DFT results

BaCuAg2In (I4mm), -3% uniaxial strain along [001] by DFT (PBEsol) => density of states within about 0.2 eV of the Fermi level 0.406 states/eV per atom, energy relative to the unstrained cell 2.452 meV/atom, uniaxial stress, positive in tension -1.267 GPa
A15 Nb₃Si (Pm-3n), -1.2% (111) biaxial strain by rSCAN => density of states within about 0.2 eV of the Fermi level 1.256 states/eV per atom
L12 TiPd₃, +1.2% (111) biaxial strain by DFT-LDA (remark: doubtful: the average over energy may be far from the value at the Fermi level itself, and can even change the other way) => density of states within about 0.2 eV of the Fermi level 0.558 states/eV per atom, mean Fermi velocity 2.103 10⁵ m/s
tetragonal Hf₂OCl₅ (I4/mmm) by r2SCAN meta-GGA => density of states within about 0.2 eV of the Fermi level 0.315 states/eV per atom
USn (Pm-3m) by DFT-LDA => density of states within about 0.2 eV of the Fermi level 3.568 states/eV per atom, mean Fermi velocity 1.291 10⁵ m/s, spin polarisation near the Fermi level 62.71 %, largest spin moment on one atom 2.173 μB
tetragonal TaCo₄Al₃ (I4/mmm) by DFT-LDA => density of states within about 0.2 eV of the Fermi level 0.610 states/eV per atom, spin polarisation near the Fermi level 17.58 %, largest spin moment on one atom 0.441 μB, magnetocrystalline anisotropy (positive for an easy axis) 0.037 meV/atom, magnetocrystalline anisotropy per volume (positive for an easy axis) 0.496 MJ/m³, orbital moment of the most magnetic element 0.019 μB
BaRh3Zn2 (P6/mmm) by vdW-DF-C09 (remark: doubtful: the average over energy may be far from the value at the Fermi level itself, and can even change the other way) => density of states within about 0.2 eV of the Fermi level 1.156 states/eV per atom
rhombohedral Ti₂V₃Mo (R-3m) by HSEsol => density of states within about 0.2 eV of the Fermi level 0.953 states/eV per atom, shear modulus (Hill average) 50.77 GPa, Young's modulus (Hill average) 140.1 GPa, elastic constant C11 249.5 GPa, elastic constant C12 166.1 GPa, elastic constant C13 143.3 GPa
orthorhombic TaAu₃ (Pmmn) by r2SCAN meta-GGA => density of states within about 0.2 eV of the Fermi level 0.314 states/eV per atom, shear modulus (Hill average) 62.47 GPa, Young's modulus (Hill average) 169.2 GPa, Poisson's ratio (Hill average) 0.354, longitudinal speed of sound in a polycrystal 3.861 km/s, transverse speed of sound in a polycrystal 1.834 km/s
trigonal Hg₂ZnSb₂ (P3m1), +0.5% (0001) biaxial strain by TM => density of states within about 0.2 eV of the Fermi level 0.368 states/eV per atom, energy relative to the unstrained cell 0.227 meV/atom, mean in-plane stress, positive in tension 0.426 GPa
rhombohedral MgTi₃Ru₄ (R-3m), +1% (0001) biaxial strain by r2SCAN meta-GGA => density of states within about 0.2 eV of the Fermi level 0.617 states/eV per atom, energy relative to the unstrained cell 2.498 meV/atom, mean in-plane stress, positive in tension 2.898 GPa
Re2GaC (P-6m2) by r2SCAN-L => density of states within about 0.2 eV of the Fermi level 0.697 states/eV per atom, mean Fermi velocity 4.159 10⁵ m/s
SnZn4Se5 (I4/mmm), at 5 GPa by DFT (PBEsol) => density of states within about 0.2 eV of the Fermi level 0.204 states/eV per atom
tetragonal Al₅PtNi₂ (I4/mmm) by r2SCAN meta-GGA => density of states within about 0.2 eV of the Fermi level 0.229 states/eV per atom
C11b Ti₂Pd, under uniaxial strain of +1% in the [001] direction by r2SCAN meta-GGA => density of states within about 0.2 eV of the Fermi level 0.606 states/eV per atom, mean Fermi velocity 4.418 10⁵ m/s, energy relative to the unstrained cell 0.376 meV/atom, uniaxial stress, positive in tension 0.768 GPa
In2B2N3As (P3m1) by vdW-DF-cx (remark: doubtful) => density of states within about 0.2 eV of the Fermi level 0.432 states/eV per atom
hexagonal Ca₃PdGa₃Ge₂ (P-62m), +3% (0001) biaxial strain by r2SCAN meta-GGA => density of states within about 0.2 eV of the Fermi level 0.281 states/eV per atom, energy relative to the unstrained cell 12.91 meV/atom, mean in-plane stress, positive in tension 3.327 GPa
cubic Sc₂RuAu (Fm-3m) by DFT-LDA => density of states within about 0.2 eV of the Fermi level 0.576 states/eV per atom, mean Fermi velocity 5.711 10⁵ m/s
tetragonal URuGa₅ (P4/mmm) by DFT-LDA (remark: not the ground state) => density of states within about 0.2 eV of the Fermi level 0.923 states/eV per atom, spin polarisation near the Fermi level -5.12 %
orthorhombic SrAuSn₂ (Cmcm), under uniaxial strain of +2% in the [100] direction by optB88-vdW => density of states within about 0.2 eV of the Fermi level 0.357 states/eV per atom
rhombohedral SrInB₂O₆ (R-3) by PBEsol+D3(BJ) => density of states within about 0.2 eV of the Fermi level 0.558 states/eV per atom
Ba2MgCd4Al3 (P-4m2) by LAK => density of states within about 0.2 eV of the Fermi level 0.571 states/eV per atom
trigonal Mo₂Ru₃ (P3m1), under uniaxial strain of +0.75% in the [0001] direction by DFT (PBEsol) => density of states within about 0.2 eV of the Fermi level 0.911 states/eV per atom, energy relative to the unstrained cell 1.137 meV/atom, uniaxial stress, positive in tension 3.552 GPa
LaAu2Li2 (I4/mmm), -1.6% biaxial strain in the (001) plane by HISS+SOC => density of states within about 0.2 eV of the Fermi level 0.360 states/eV per atom